Simulation summary

With PBEsol on r²SCAN geometries, we obtain for Al impurity in hexagonal Si3 Ti5 (#193) (element-rich limits at μi = μi(pure element) or where a vacancy formation energy reaches zero, other compounds neglected) (remark: not checked against measurements) an equilibrium interstitial diffusion activation energy Q in the Ti-rich limit, measured from its lowest-energy site of 3.59 eV and an equilibrium interstitial diffusion activation energy Q in the Si-rich limit, measured from its lowest-energy site of 3.07 eV.
With RPBE on r²SCAN geometries, we obtain for Ni impurity in hexagonal N1 Ta1 (#187) (element-rich limits at μi = μi(pure element) or where a vacancy formation energy reaches zero, other compounds neglected) (remark: not checked against measurements) an equilibrium interstitial diffusion activation energy Q in the Ta-rich limit, measured from its lowest-energy site of 7.14 eV and an equilibrium interstitial diffusion activation energy Q in the N-rich limit, measured from its lowest-energy site of 9.03 eV.
Calculations on Au impurity in tetragonal Mo1 Si2 (#139) (element-rich limits at μi = μi(pure element) or where a vacancy formation energy reaches zero, other compounds neglected) with PBEsol on r²SCAN geometries (remark: not checked against measurements; may not be converged with the cell's size; this route is in doubt) yield an equilibrium interstitial diffusion activation energy Q in the Mo-rich limit, measured from its lowest-energy site of 5.38 eV and an equilibrium interstitial diffusion activation energy Q in the Si-rich limit, measured from its lowest-energy site of 5.19 eV.
Calculations on Ag impurity in cubic N1 Ti1 (#225) (element-rich limits at μi = μi(pure element) or where a vacancy formation energy reaches zero, other compounds neglected) with optB86b-vdW on r²SCAN geometries (remark: not checked against measurements) yield an equilibrium interstitial diffusion activation energy Q in the Ti-rich limit, measured from its lowest-energy site of 7.34 eV and an equilibrium interstitial diffusion activation energy Q in the N-rich limit, measured from its lowest-energy site of 9.65 eV.
With optB86b-vdW on r²SCAN geometries, we obtain for dissolved Ta in Ti2N (P42/mnm) (rich limits set by the pure elements or spontaneous vacancies, ignoring other compounds) (remark: not checked against measurements) an equilibrium interstitial diffusion activation energy Q in the Ti-rich limit, measured from its lowest-energy site of 6.08 eV and an equilibrium interstitial diffusion activation energy Q in the N-rich limit, measured from its lowest-energy site of 8.26 eV.
With PBEsol on r²SCAN geometries, we obtain for Cu impurity in cubic C1 Ta1 (#225) (element-rich limits at μi = μi(pure element) or where a vacancy formation energy reaches zero, other compounds neglected) (remark: not checked against measurements) an equilibrium interstitial diffusion activation energy Q in the Ta-rich limit, measured from its lowest-energy site of 6.18 eV and an equilibrium interstitial diffusion activation energy Q in the C-rich limit, measured from its lowest-energy site of 5.94 eV.
With RPBE on r²SCAN geometries, we obtain for Cu impurity in trigonal N1 Ta2 (#162) (element-rich limits at μi = μi(pure element) or where a vacancy formation energy reaches zero, other compounds neglected) (remark: not checked against measurements) an equilibrium interstitial diffusion activation energy Q in the Ta-rich limit, measured from its lowest-energy site of 3.81 eV and an equilibrium interstitial diffusion activation energy Q in the N-rich limit, measured from its lowest-energy site of 4.99 eV.
Calculations on dissolved Mn in WC (P-6m2) (rich limits set by the pure elements or spontaneous vacancies, ignoring other compounds) with PBEsol on r²SCAN geometries (remark: not checked against measurements) yield an equilibrium interstitial diffusion activation energy Q in the W-rich limit, measured from its lowest-energy site of 8.20 eV and an equilibrium interstitial diffusion activation energy Q in the C-rich limit, measured from its lowest-energy site of 8.69 eV.
Calculations on Mo impurity in cubic N1 W1 (#221) (element-rich limits at μi = μi(pure element) or where a vacancy formation energy reaches zero, other compounds neglected) with PBEsol on r²SCAN geometries (remark: not checked against measurements; this route is in doubt) yield an equilibrium interstitial diffusion activation energy Q in the W-rich limit, measured from its lowest-energy site of 5.72 eV and an equilibrium interstitial diffusion activation energy Q in the N-rich limit, measured from its lowest-energy site of 6.81 eV.
Calculations on Al impurity in trigonal N1 Nb2 (#162) (element-rich limits at μi = μi(pure element) or where a vacancy formation energy reaches zero, other compounds neglected) with PBEsol on r²SCAN geometries (remark: not checked against measurements) yield an equilibrium interstitial diffusion activation energy Q in the Nb-rich limit, measured from its lowest-energy site of 5.45 eV and an equilibrium interstitial diffusion activation energy Q in the N-rich limit, measured from its lowest-energy site of 7.06 eV.
With DFT (r2SCAN), we obtain for dissolved Ta in HfN (Fm-3m) (rich limits set by the pure elements or spontaneous vacancies, ignoring other compounds) (remark: not checked against measurements) an equilibrium interstitial diffusion activation energy Q in the Hf-rich limit, measured from its lowest-energy site of 12.14 eV and an equilibrium interstitial diffusion activation energy Q in the N-rich limit, measured from its lowest-energy site of 13.03 eV.
With PBEsol on r²SCAN geometries, we obtain for Ni impurity in cubic Ta (#229) (remark: the same calculation in r2SCAN missed its lab check) an equilibrium activation energy for diffusion by the interstitial mechanism, relative to its most stable site of 2.68 eV.
Calculations on Mo impurity in hexagonal B2 Ti1 (#191) (element-rich limits at μi = μi(pure element) or where a vacancy formation energy reaches zero, other compounds neglected) with DFT (r2SCAN) (remark: not checked against measurements; may not be converged with the cell's size; this route is in doubt) yield an equilibrium interstitial diffusion activation energy Q in the Ti-rich limit, measured from its lowest-energy site of 11.79 eV and an equilibrium interstitial diffusion activation energy Q in the B-rich limit, measured from its lowest-energy site of 15.15 eV.
Calculations on dissolved Mo in ZrB2 (P6/mmm) (rich limits set by the pure elements or spontaneous vacancies, ignoring other compounds) with DFT (r2SCAN) (remark: not checked against measurements; may not be converged with the cell's size; this route is in doubt) yield an equilibrium interstitial diffusion activation energy Q in the Zr-rich limit, measured from its lowest-energy site of 11.25 eV and an equilibrium interstitial diffusion activation energy Q in the B-rich limit, measured from its lowest-energy site of 14.45 eV.
With RPBE on r²SCAN geometries, we obtain for Mn impurity in orthorhombic Ni1 Si1 (#62) (element-rich limits at μi = μi(pure element) or where a vacancy formation energy reaches zero, other compounds neglected) (remark: not checked against measurements) an equilibrium interstitial diffusion activation energy Q in the Ni-rich limit, measured from its lowest-energy site of 3.21 eV and an equilibrium interstitial diffusion activation energy Q in the Si-rich limit, measured from its lowest-energy site of 3.88 eV.
Calculations on dissolved Li in CoSi2 (Fm-3m) (rich limits set by the pure elements or spontaneous vacancies, ignoring other compounds) with DFT (r2SCAN) (remark: not checked against measurements) yield an equilibrium interstitial diffusion activation energy Q in the Co-rich limit, measured from its lowest-energy site of 2.59 eV and an equilibrium interstitial diffusion activation energy Q in the Si-rich limit, measured from its lowest-energy site of 2.59 eV.
With DFT (r2SCAN), we obtain for dissolved Au in TiSi2 (Fddd) (rich limits set by the pure elements or spontaneous vacancies, ignoring other compounds) (remark: not checked against measurements) an equilibrium interstitial diffusion activation energy Q in the Ti-rich limit, measured from its lowest-energy site of 3.24 eV and an equilibrium interstitial diffusion activation energy Q in the Si-rich limit, measured from its lowest-energy site of 2.56 eV.